Calculated properties

PBEsol+D3(BJ) gives copper incorporated on the magnesium sublattice in Mg2 N2 Sr1 (P4mm) (with 25% copper) a total spin magnetic moment of the cell of 1 μB and a largest atomic spin magnetic moment of 0.304 μB. r2SCAN+rVV10 gives a neutral chlorine interstitial in Cl4 Cs1 Fe1 (Pnma) (24 atoms per supercell) a total spin magnetic moment of the cell of 19 μB and a largest atomic spin magnetic moment of 3.891 μB. r²SCAN gives a neutral cadmium monovacancy (site 2 of 2) in Cd2 Hg1 Se3 (R3) (24 atoms per supercell) (remark: doubtful: the moment doesn't fit the electron count, so bands are partly filled on this k-mesh) a total spin magnetic moment of the cell of 1.269 μB and a largest atomic spin magnetic moment of 0.172 μB. GGA-PBEsol predicts that a neutral rubidium monovacancy in F6 In1 Li1 Rb2 (Fm-3m) (40 atoms per supercell) has a total spin magnetic moment of the cell of 0.996 μB and a largest atomic spin magnetic moment of 0.045 μB. GGA-PBEsol gives phosphorus incorporated on the tellurium sublattice (next to 1 Cd and 3 Hg) in Cd3 Hg1 S2 Te2 (R3m) (1 out of 8) (remark: doubtful) a total spin magnetic moment of the cell of 0.496 μB and a largest atomic spin magnetic moment of 0.051 μB. r²SCAN gives nitrogen incorporated on the oxygen sublattice in Ba2 O6 Sn1 Ti1 (Fm-3m) (1 out of 24) a total spin magnetic moment of the cell of 1 μB and a largest atomic spin magnetic moment of 0.659 μB. r2SCAN+D3(BJ) gives P substituting for O (5-fold site) in BaO3 (Aea2) (16.7% P) a total spin magnetic moment of the cell of 1 μB and a largest atomic spin magnetic moment of 0.243 μB. RS-DDH gives a neutral potassium monovacancy (next to 6 I) in Au1 I4 K5 (I4/mmm) (30 atoms per supercell) (remark: doubtful) a total spin magnetic moment of the cell of 0.500 μB and a largest atomic spin magnetic moment of 0.366 μB. r2SCAN+rVV10 gives neutral antisite nitrogen on the carbon sublattice in Au3 C6 K1 N6 Ni1 (P312) (34 atoms per supercell) a total spin magnetic moment of the cell of 3 μB and a largest atomic spin magnetic moment of 1.704 μB. HSE predicts that sulfur incorporated on the chlorine sublattice in Cl6 Ir1 Li2 (R-3) (with 4.17% sulfur) (remark: doubtful) has a total spin magnetic moment of the cell of 1 μB and a largest atomic spin magnetic moment of 0.721 μB. mBJ gives a substitutional nickel dopant in C (Fd-3m) (1 out of 54) (remark: doubtful) a total spin magnetic moment of the cell of 2 μB and a largest atomic spin magnetic moment of 1.032 μB. LDA predicts that a neutral gallium interstitial in Al1 Ba1 Ga1 S4 (P4/nbm) (28 atoms per supercell) (remark: doubtful: the moment doesn't fit the electron count, so bands are partly filled on this k-mesh) has a total spin magnetic moment of the cell of 0.576 μB and a largest atomic spin magnetic moment of 0.185 μB. MS1 predicts that nitrogen incorporated on the oxygen sublattice (site 8 of 8) in Al2 Nb1 O8 Ta1 (Cm) (with 12.5% nitrogen) has a total spin magnetic moment of the cell of 1 μB and a largest atomic spin magnetic moment of 0.525 μB. r²SCAN gives a neutral zinc monovacancy (site 1 of 3) in Cd1 Se2 Zn1 (C2) (36 atoms per supercell) (remark: doubtful: the moment doesn't fit the electron count, so bands are partly filled on this k-mesh) a total spin magnetic moment of the cell of 1.001 μB and a largest atomic spin magnetic moment of 0.179 μB. GGA-PBEsol gives magnesium incorporated on the hafnium sublattice in tetragonal perovskite SrHfO3 (1 out of 8) a total spin magnetic moment of the cell of 1.999 μB and a largest atomic spin magnetic moment of 0.214 μB. GGA-PBEsol gives bismuth incorporated on the selenium sublattice in F2 Mn2 O1 Se2 Sr2 (I4/mmm) (1 out of 8) (remark: doubtful) a total spin magnetic moment of the cell of 0.000 μB and a largest atomic spin magnetic moment of 3.713 μB. r²SCAN predicts that lead incorporated on the indium sublattice in h-YInO3 (1 out of 6) has a total spin magnetic moment of the cell of 0.998 μB and a largest atomic spin magnetic moment of 0.204 μB. TASK predicts that antimony incorporated on the manganese sublattice in F5 Mn1 Sc1 (C2/c) (1 out of 4) has a total spin magnetic moment of the cell of 16 μB and a largest atomic spin magnetic moment of 4.708 μB. TASK predicts that titanium incorporated on the gallium sublattice (site 2 of 4) in Cd1 Ga4 P4 S1 (Cm) (1 out of 12) has a total spin magnetic moment of the cell of 1 μB and a largest atomic spin magnetic moment of 0.951 μB. r2SCAN+D4 predicts that sulfur incorporated on the nitrogen sublattice (5-fold site) in Ca7 Mg2 N6 (C2/m) (1 out of 12) has a total spin magnetic moment of the cell of 1 μB and a largest atomic spin magnetic moment of 0.050 μB. r²SCAN predicts that calcium incorporated on the lutetium sublattice in scheelite-type LuVO4 (1 out of 4) has a total spin magnetic moment of the cell of 1 μB and a largest atomic spin magnetic moment of 0.115 μB. HLE16 predicts that chromium incorporated on the gallium sublattice in 3C-GaP (1 out of 27) has a total spin magnetic moment of the cell of 3 μB and a largest atomic spin magnetic moment of 3.711 μB. rev-vdW-DF2 gives Pt substituting for Bi (site 2 of 3) in BiTe (P-3m1) (1 in 18) a total spin magnetic moment of the cell of 1.002 μB and a largest atomic spin magnetic moment of 0.185 μB. GGA-PBEsol gives sulfur incorporated on the phosphorus sublattice (7-fold site) in Na6 P4 W1 (P63mc) (1 out of 16) a total spin magnetic moment of the cell of 0.957 μB and a largest atomic spin magnetic moment of 0.307 μB. r2SCAN+rVV10 gives Co substituting for Ta in LaTaO4 (Cmc21) (1 in 4) a total spin magnetic moment of the cell of 2 μB and a largest atomic spin magnetic moment of 1.350 μB. r2SCAN+D3(BJ) predicts that bismuth incorporated on the platinum sublattice (site 1 of 2) in Pt3 S8 V1 (P-3m1) (1 out of 9) (remark: doubtful) has a total spin magnetic moment of the cell of 3.985 μB. GGA-PBEsol predicts that a neutral iron monovacancy in Al1 Fe1 H6 Na1 (P312) (72 atoms per supercell) has a total spin magnetic moment of the cell of 2 μB and a largest atomic spin magnetic moment of 0.273 μB. r2SCAN+D4 gives a neutral selenium monovacancy in Cl4 Cs2 F2 Se1 (I4/mmm) (36 atoms per supercell) a total spin magnetic moment of the cell of 4 μB and a largest atomic spin magnetic moment of 0.643 μB. GGA-PBEsol predicts that platinum incorporated on the lithium sublattice in Cr1 Li1 O4 Rb1 (P63) (1 out of 6) has a total spin magnetic moment of the cell of 1 μB and a largest atomic spin magnetic moment of 0.720 μB. N12 gives palladium incorporated on the aluminum sublattice in zinc-blende AlN (1 out of 27) a total spin magnetic moment of the cell of 3 μB and a largest atomic spin magnetic moment of 1.084 μB. HSE predicts that scandium incorporated on the bismuth sublattice in trirutile MgBi2O6 (1 out of 8) has a total spin magnetic moment of the cell of 2 μB and a largest atomic spin magnetic moment of 0.575 μB. r2SCAN0 gives Ge substituting for N (site 3 of 4) in In3N2P (P1) (1 in 8) (remark: doubtful) a total spin magnetic moment of the cell of 0.500 μB and a largest atomic spin magnetic moment of 0.279 μB.